DFT results

[r2SCAN] NbTaTi₆ (Pmm2), superlattice period 1 + 1: mean distance from Ta to its 12 nearest neighbours = 2.918 Å